First-principles data

Calculations on HfO2, polar orthorhombic phase (Pca21) ((001) film, ε_xx = ε_yy = 0%) with r²SCAN+rVV10 yield a unit-cell volume per cation site of 33.10 Å^3, a mean polar shift of the anions from ideal fluorite positions of 0.287 Å and a mean in-plane stress (tensile positive) of 0.0 GPa.
With r²SCAN+rVV10, we obtain for ZrO2 with the monoclinic P21/c structure, Ga acceptors on 6.25% of the cation sublattice, O-site vacancies (1.56%) providing charge compensation (+3% biaxial strain relative to the polar phase's (111) plane, lowest-energy orientation for this phase, one Zr30Ga2O63 SQS cell) a unit-cell volume per cation site of 34.19 Å^3 and a mean in-plane stress (tensile positive) of 0.4 GPa.
Calculations on Pca2₁ Hf0.5Zr0.5O2 with 6.25% Ga on cation sites, compensated by vacancies on 1.56% of O sites ((001) growth plane, -1% biaxial strain, disorder represented by a single quasi-random Hf15Zr15Ga2O63 supercell) with r²SCAN+rVV10 yield a unit-cell volume per cation site of 32.88 Å^3, a mean polar shift of the anions from ideal fluorite positions of 0.255 Å and a mean in-plane stress (tensile positive) of -4.5 GPa.
Calculations on polar orthorhombic (Pca21) HfO2 with uncompensated vacancies on 1.56% of the O sites (clamped to the polar phase's (111) plane at 0% biaxial strain, in its own lowest orientation, Hf32O63 cell) with r²SCAN+rVV10 yield a unit-cell volume per cation site of 33.01 Å^3 and a mean in-plane stress (tensile positive) of -0.1 GPa.
With r²SCAN+rVV10, we obtain for wurtzite ZnO with 25% Cd on the cation sublattice ((0001) growth plane, -1% biaxial strain, disorder represented by a single quasi-random Zn36Cd12O48 supercell) a unit-cell volume per cation site of 25.10 Å^3, an axial ratio of 1.633, a mean dimensionless internal parameter, u of 0.3763 and a mean in-plane stress (tensile positive) of -1.8 GPa.
Calculations on ZrO2 (Pca2₁) doped with Si at 6.25% of the cation sublattice (stress-free, Zr30Si2O64 SQS supercell, one configuration) with r²SCAN+rVV10 yield a unit-cell volume per cation site of 33.89 Å^3 and a mean polar shift of the anions from ideal fluorite positions of 0.215 Å.
With r²SCAN+rVV10, we obtain for polar orthorhombic (Pca21) ZrO2 with Al on 12.5% of the cation sites, Ge on 6.25% of the cation sites and compensating vacancies on 3.12% of the O sites (stress-free, one quasi-random Zr26Al4Ge2O62 cell) (remark: the polar phase is strongly distorted) a unit-cell volume per cation site of 33.39 Å^3 and a mean polar shift of the anions from ideal fluorite positions of 0.145 Å.
With r²SCAN+rVV10, we obtain for Pca2₁ ZrO2 with 12.5% La on cation sites, compensated by vacancies on 3.12% of O sites ((111) growth plane, 0% biaxial strain, disorder represented by a single quasi-random Zr28La4O62 supercell) (remark: the polar phase is strongly distorted) a unit-cell volume per cation site of 35.25 Å^3, a mean polar shift of the anions from ideal fluorite positions of 0.178 Å and a mean in-plane stress (tensile positive) of 0.4 GPa.